Calculated properties

compound  space group  case  functional  result
GaLi₂  Cmcm  +2% strain along the [010] axis, no transverse cell relaxation  LDA (VWN)  electronic density of states near the Fermi level (within about 0.2 eV) 0.241 states/eV per atom
L10 PdNi  P4/mmm  -  PBEsol  electronic density of states near the Fermi level (within about 0.2 eV) 1.605 states/eV per atom; mean Fermi velocity ⟨v_F⟩ 2.848 10⁵ m/s; spin polarization near E_F -74.95 %; maximum site-projected spin moment 0.801 μB